DFT results

| formula | space group | case | method | remark | result |
|---|---|---|---|---|---|
| alpha-Al2O3 | R-3c | interstitial Ru, charge -1, spin 1/2, about C1 symmetry, nucleus: Ru with 4 O at 2.01 to 2.52 Å and 3 Al at 2.19 to 2.28 Å, part of the defect and with the most spin | PBEsol on HSE06 geometries | not checked against measurements; this charge is never the stable one | ¹⁰¹Ru quadrupole coupling constant C_Q -117 MHz |
| AlN | F-43m | cleavage on the (100) plane, cut between atomic planes 1.09 Å apart, with N outermost on one side and Al on the other | r²SCAN | on a k-mesh that may miss the band edges | calculated energy gap E_g with the separation across the cleavage plane rigidly increased by 1.05 Å 0.00 eV; calculated energy gap E_g with the separation across the cleavage plane rigidly increased by 1.4 Å 0.00 eV; calculated energy gap E_g with the separation across the cleavage plane rigidly increased by 1.9 Å 0.00 eV; calculated energy gap E_g with the separation across the cleavage plane rigidly increased by 2.6 Å 0.00 eV; calculated energy gap E_g with the separation across the cleavage plane rigidly increased by 3.6 Å 0.00 eV |
| hydroxylated anatase TiO2(001), with 4.7 terminal OH per nm² | - | surface O atom (bonded to Ti, and to Ti of the adsorbate; accepting an H bond from O; 0.1 Å above the adsorbate-free surface's top heavy atom) beside the adsorbed product of the step O-Ti(NMe2)3* + O3 → O-Ti(NMe2)2(NMeCH2-OOOH)* (earlier: Ti(NMe2)4 binds at O-H and loses NMe2 as HNMe2), coverage 0.78 per nm² | r2SCAN ΔSCF on r2SCAN+rVV10 geometries | its lab check passed, but had no case like this; the real surface's full reconstruction is left out; the product may have lower forms | O 1s core-level binding energy (CLBE, from the surface's pre-adsorption vacuum level, aligned to one measured peak) 535.61 eV; O 1s chemical shift referenced to the substrate's own O 1s line -0.04 eV; O 1s BE shift from the substrate line (initial-state part only) -0.35 eV; O 1s XPS shift due to final-state effects, measured from the substrate's own peak 0.31 eV |
| Al7InN8 | Cm | barium-for-indium substitution, ordered phase of the alloy | HSE | - | minimum Ba–N interatomic distance in charge state +3 2.42 angstrom; Ba off-site displacement, q = +3 0.79 angstrom; minimum Ba–N interatomic distance in charge state +1 2.34 angstrom; Ba off-site displacement, q = +1 0.21 angstrom; minimum Ba–N interatomic distance in charge state 0 2.33 angstrom; Ba off-site displacement, q = 0 0.23 angstrom |
| SiH2I2* → SiH2I* + I* over Si-terminated tetragonal MoSi2(112) in the presence of 4.0 PF3 per nm² | - | cell cross-section 1.24 nm^2 | harmonic transition-state theory on r2SCAN+rVV10//rev-vdW-DF2 | the same calculation in rev-vdW-DF2 missed its lab check on clean surfaces' barriers; the surface itself rearranges; the layer rearranges into a lower form than its reference; an adsorbed state may be short-lived; the layer has a lower arrangement that the search missed; counts from the reactant's rearranged layer; the top may be too high, as its layer is in a higher form than the reactant's; the search may have missed a lower arrangement of the layer; only an estimate, as no saddle converged | base-10 logarithm of the forward reaction rate constant in s⁻¹ at 200 °C 9.2; base-10 logarithm of the forward reaction rate constant in s⁻¹ at 300 °C 9.6; base-10 logarithm of the forward reaction rate constant in s⁻¹ at 400 °C 9.9 |
| the gas-phase oxidative addition Ru(C6H6) + HF → RuH(C6H6)F | - | - | transition-state theory with Eckart tunneling on PBE0-D3(BJ)//ωB97X-D3(BJ) (ωB97X-V for some structures) | the same calculation in ωB97M-V missed its lab check on rates; needs a change of spin, so may be far slower; may be far slower at low pressure; a path in another spin may be far faster | log10 of the high-pressure-limit rate constant (cm³ molecule⁻¹ s⁻¹) for the triplet pathway at 100 °C -15.1; log10 of the high-pressure-limit rate constant (cm³ molecule⁻¹ s⁻¹) for the triplet pathway at 200 °C -14.3; log10 of the high-pressure-limit rate constant (cm³ molecule⁻¹ s⁻¹) for the triplet pathway at 300 °C -13.7; log10 of the high-pressure-limit rate constant (cm³ molecule⁻¹ s⁻¹) for the triplet pathway at 400 °C -13.2 |
| Si2N2O | Cmc21 | pair made of a boron-for-silicon substitution and a boron-for-silicon substitution, charge -1, spin 1/2, about C1 symmetry, nucleus: O with 1 B at 1.46 Å and 1 Si at 1.61 Å, 2.47 Å from the atom with the most spin | HSE | - | p-projected spin magnetization within the atom's PAW sphere 0.024 electrons |
| Mo((CH3)3CN)2Cl2 adsorbed on Mo(110) precovered with 9.1 CO per nm² | - | 1.75 nm² cell | rev-vdW-DF2 | the surface itself rearranges; the layer rearranges into a higher form than its reference, and a lower one may exist; it may split as it lands; a ligand has nearly left the adsorbed molecule | net Bader charge of the adsorbate -1.18 e; ΔΦ (after minus before adsorption) -1.03 eV; upper end of the adsorbate's harmonic vibrational spectrum 3090 cm⁻¹ |